Computed values

Within DFT (r2SCAN), a Zn atom (with a share of the trapped electrons; neighbours O at 1.98, 2.00 and 2.01 Å; nearest metal In at 2.58 Å; 1.82 Å from the defect) at an O vacancy (charge 0; the missing O was bonded to 2 In and 2 Zn; nearest metals In at 1.8 Å, Zn at 1.8 Å, Zn at 2.5 Å, In at 2.7 Å and Zn at 3.1 Å) in amorphous In-Zn oxide (In:Zn = 1:2) (remark: not checked against measurements; a learned potential made the glass; with the core hole its sign may differ) is found to have an initial-state Zn 1s binding-energy shift (relative to its element's mean in the defect-free film) of 0.74 eV and an initial-state Zn 1s binding-energy shift (relative to the same atom without the defect) of 0.63 eV. Within DFT (r2SCAN), a Zn atom (bonded to 3 O; to 4 O without the defect; 1.90 Å from the defect) at an O vacancy (charge 0; the missing O was bonded to 1 In and 3 Zn; nearest metals Zn at 1.7 Å, Zn at 1.9 Å, Zn at 2.0 Å, In at 2.6 Å and Zn at 3.1 Å) in a-In-Zn-O (cation ratio In:Zn = 1:5) (remark: not checked against measurements; a learned potential made the glass; it may ionize in a larger cell; with the core hole its sign may differ) is found to have an initial-state Zn 1s binding-energy shift (relative to its element's mean in the defect-free film) of 0.56 eV and an initial-state Zn 1s binding-energy shift (relative to the same atom without the defect) of 0.33 eV. A Zn atom (bonded to 4 O; 3.62 Å from the defect) at an O vacancy holding two H (charge +2; as one H on metal and a hydroxyl; the missing O was bonded to 4 Zn; nearest metals Zn at 1.9 Å, Zn at 1.9 Å, Zn at 2.3 Å, Zn at 2.9 Å and Zn at 3.1 Å) in a-Ga-Zn-O (cation ratio Ga:Zn = 1:5) was studied in DFT (r2SCAN) (remark: not checked against measurements; a learned potential made the glass; without the cell's charged background, about 0.2 eV higher per unit of positive charge; with the core hole its sign may differ), where its initial-state Zn 1s binding-energy shift (relative to its element's mean in the defect-free film) equals -0.02 eV and its initial-state Zn 1s binding-energy shift (relative to the same atom without the defect) equals -0.05 eV. A Zn atom (bonded to 4 O; 2.05 Å from the defect) at an O vacancy (charge +2; the missing O was bonded to 1 In, 1 Ga and 1 Zn; nearest metals Ga at 1.8 Å, Zn at 2.1 Å, In at 2.4 Å, Zn at 3.3 Å and In at 3.4 Å) in amorphous In-Ga-Zn oxide (In:Ga:Zn = 5:1:3) was studied in DFT (r2SCAN) (remark: not checked against measurements; a learned potential made the glass; without the cell's charged background, about 0.2 eV higher per unit of positive charge; with the core hole its sign may differ), where its initial-state Zn 1s binding-energy shift (relative to its element's mean in the defect-free film) equals 0.60 eV and its initial-state Zn 1s binding-energy shift (relative to the same atom without the defect) equals 0.67 eV. Within DFT (r2SCAN), a Zn atom (bonded to 5 O; 3.12 Å from the defect) at interstitial H (charge -1; as a hydroxyl; nearest metals Zn at 2.4 Å, Zn at 2.4 Å, Ga at 2.5 Å, Zn at 2.9 Å and Zn at 3.1 Å) in a-Ga-Zn-O (cation ratio Ga:Zn = 1:2) (remark: not checked against measurements; a learned potential made the glass; metals trap two of the electrons, and in HSE06 such forms are almost never as stable as charge +1; includes a lasting rearrangement of the glass; without the cell's charged background, about 0.2 eV higher per unit of positive charge; with the core hole its sign may differ) is found to have an initial-state Zn 1s binding-energy shift (relative to its element's mean in the defect-free film) of -0.36 eV and an initial-state Zn 1s binding-energy shift (relative to the same atom without the defect) of 0.11 eV. Within DFT (r2SCAN), a Zn atom (bonded to 4 O; 3.23 Å from the defect) at an O vacancy with one H 2.2 Å away (charge -1; as H on metal; the missing O was bonded to 1 Ga and 2 Zn; the metals nearest to the vacant site are Zn at 1.6 Å, Ga at 1.7 Å, Zn at 1.7 Å, Zn at 2.7 Å and Zn at 3.3 Å) in a-InGaZnO4 (remark: not checked against measurements; a learned potential made the glass; it may ionize in a larger cell; metals trap two of the electrons, and in HSE06 such forms are almost never as stable as charge +1; without the cell's charged background, about 0.2 eV higher per unit of positive charge; with the core hole its sign may differ) is found to have an initial-state Zn 1s binding-energy shift (relative to its element's mean in the defect-free film) of 0.11 eV and an initial-state Zn 1s binding-energy shift (relative to the same atom without the defect) of 0.05 eV. A Zn atom (bonded to 4 O; 3.31 Å from the defect) at an O vacancy (charge 0; the missing O was bonded to 1 In, 2 Ga and 1 Zn; nearest metals In at 1.6 Å, Ga at 1.6 Å, Ga at 2.7 Å, Zn at 3.1 Å and Ga at 3.2 Å) in amorphous mixed oxide of indium, gallium and zinc in the atomic proportions 3:2:1 was studied in DFT (r2SCAN) (remark: not checked against measurements; a learned potential made the glass; the structure isn't a minimum in HSE06; with the core hole its sign may differ), where its initial-state Zn 1s binding-energy shift (relative to its element's mean in the defect-free film) equals 0.10 eV and its initial-state Zn 1s binding-energy shift (relative to the same atom without the defect) equals -0.11 eV.